Simulation summary

Ca2RhAl3 [P63/mmc], (11-20) surface by r²SCAN -> vacuum work function 3.50 eV
Hf₂AlN MAX phase by r²SCAN+rVV10 -> magnetic moment per atom 0.00 μB per atom